DFT results

[LAK on r²SCAN geometries] InGaZnO₄ (amorphous, low density, 5.53 g/cm³), Zn atom (bonded to 4 O; 2.39 Å from the defect) at interstitial H (charge -1; as a hydroxyl; nearest metals Zn at 2.4 Å, Zn at 2.6 Å, In at 2.8 Å, Zn at 3.2 Å and In at 3.3 Å) (remark: such values missed their lab check; a learned potential made the glass; metals trap two of the electrons, and in HSE06 such forms are almost never as stable as charge +1): ⁶⁷Zn NQCC (C_Q) = 12.5 MHz
[HSE] 4H-SiC, bismuth atom occupying a carbon lattice site, substitutional site 2b, coordination number 4 with Si ligands, mean bond length at the site 1.88 Å: distance between Bi and its nearest neighbor Si in the +2 charge state = 2.36 Å, off-center displacement of Bi (charge state +2) = 0.04 Å, distance between Bi and its nearest neighbor Si in the +1 charge state = 2.34 Å, off-center displacement of Bi (charge state +1) = 0.02 Å, distance between Bi and its nearest neighbor Si in the 0 charge state = 2.35 Å, off-center displacement of Bi (charge state 0) = 0.03 Å